First-principles data

p(2×2) asymmetric-dimer model of clean Si(100), one impact of a neutral 15 eV Ar atom, normally incident, aimed 1.79 Å from a top-layer Si atom and 0.84 Å from one 1.4 Å deep, substrate temperature 0 K, depths relative to the highest substrate atom, negative above it
functional: r2SCAN molecular dynamics
remark: one trajectory, not a mean
gain in potential energy (at 204.1 fs): 6.63 eV
gain in potential energy (at 288.1 fs): 5.08 eV

pristine tungsten (100) surface, one impact of a neutral 25 eV He atom, normally incident, aimed 0.77 Å from a top-layer W atom and 1.23 Å from one 1.5 Å deep, substrate temperature 0 K, depths relative to the highest substrate atom, negative above it
functional: r2SCAN molecular dynamics
remark: one trajectory, not a mean
gain in potential energy (at 0.4 fs): 0.03 eV
gain in potential energy (at 2.2 fs): 0.12 eV
gain in potential energy (at 4.1 fs): 0.32 eV
gain in potential energy (at 6 fs): 1.21 eV
gain in potential energy (at 8.1 fs): 10.85 eV
gain in potential energy (at 10.4 fs): 6.61 eV

bare Pt(111), one impact of a neutral 4 eV Xe atom, incident at 45° from the normal, on a line that passes 0.97 Å from Pt at the top and 1.34 Å from Pt at the top, slab at 0 K, depths below the host's highest atom, negative above it
functional: r2SCAN molecular dynamics
remark: one trajectory, not a mean
gain in potential energy (at 166.8 fs): 1.56 eV
gain in potential energy (at 172.8 fs): 1.52 eV
gain in potential energy (at 244.8 fs): 0.93 eV
gain in potential energy (at 280.8 fs): 0.91 eV
gain in potential energy (at 316.8 fs): 0.73 eV
gain in potential energy (at 388.8 fs): 0.41 eV